Calculated properties

Task: estimate the r²SCAN+rVV10 result for Ti₄Bi₂H in I4/mmm, #139.
Answer: formation enthalpy -0.3 eV atom⁻¹

Q: What does DFT-r2SCAN give for V₅Sb₄ in I4/m, #87 (spin-unpolarized)?
A: The formation enthalpy is -0.2 eV atom⁻¹.

Task: estimate the DFT-r2SCAN result for MoTcP in Pnma, #62.
Answer: formation enthalpy -0.5 eV atom⁻¹

Task: estimate the DFT-r2SCAN result for TiTc₄OsN₂ in P6̄m2, #187.
Answer: formation enthalpy -0.5 eV atom⁻¹